## LaGa2Al4 in Cmmm, orthorhombic
PET-OMAD-S (machine-learned potential) results
lowest optical-branch frequency at the BZ center (negative for an imaginary mode): 55.88 cm^-1